First-principles data

Within PBEsol, the (0 0 1) face of Pt2Mo-type VNi2 (thickness t = 7.5 Å) is found to have a mean nearest-neighbour distance of 2.458 Å, a slab thickness between the outermost nuclei of 6.155 Å and a minimum nearest-neighbour distance of 2.447 Å.
Within PBE, the (0 1 0) face of Ta2NbCN2 [Amm2, #38] (thickness t = 9.2 Å) is found to have a DOS within ~0.2 eV of E_F of 0.486 states/eV per atom.
Within PET-MAD-S 1.6+D3(BJ) (machine-learned potential), a sheet of MoSeTe [C2/m] (1 layer) is found to have an E_form of -0.43 eV/atom.
The (010) surface of Ti2HfCN2 [Imm2] (4.3 Å film) was studied in PBEsol, where its γ_surf equals 1.78 J m-2.
Ni3In2Sb2 [C2/m, #12] was studied in PBE, where its E_form equals -0.19 eV/atom.
Within PBEsol, the (10-10) surface of MoAl5 [P6322] (12.7 Å film) is found to have a mean nearest-neighbour distance of 2.681 Å, a slab thickness between the outermost nuclei of 11.31 Å and a minimum nearest-neighbour distance of 2.581 Å.
Within MACE-MPA-0 (machine-learned potential), In2GaAl2As5 [Cm] is found to have an atomic volume of 25.8 Å³ per atom.
Neutral C on the Si site (site 2 of 4) in GeSi4C4Sn [P3m1, #156] (simulation box of 30 atoms) was studied in PBE, where its DOS within ~0.4 eV of E_F equals 0.159 states/eV per atom.
Within PBE, FeGeNi4O8 [F-43m] (remark: not the ground state; doubtful) is found to have an E_form of -0.98 eV/atom.
TiMo2NiGe8 [Pm] was studied in LAK, where its DOS within ~0.4 eV of E_F equals 0.312 states/eV per atom.
Within LDA, the (11-20) face of Ba2SrSi6 [P-3m1, #164] (thickness t = 8.0 Å) is found to have an electron work function of 3.50 eV.
SnGeSi6C8 [Cm] was studied in PBE+D3 (remark: doubtful: it includes the strain energy of another functional's geometry), where its SnSi3C4–GeSi3C4 mixing energy (R3m endmembers as reference) equals 1.262 meV/atom.
Within PBEsol, the neutral C vacancy (site 1 of 3) in GeSi8C3 [P3m1, #156] (simulation box of 36 atoms) is found to have a mean outward NN displacement Δr around the defect of -0.225 Å and a maximum displacement of a host atom from its unrelaxed position of 1.452 Å.
Within HSE06@PBE, Ge3SSeTe [Cm, #8] is found to have a calculated E_g of 0.19 eV.
Within rev-vdW-DF2, the neutral S vacancy (site 1 of 4) in SnGe3S4 [Pm, #6] (relative to the pure elements, supercell of 32 atoms) is found to have a defect formation enthalpy ΔH_f of 2.14 eV.
TiSiCSn [P3m1, #156] was studied in PBE, where its atomic volume equals 18.3 Å³ per atom.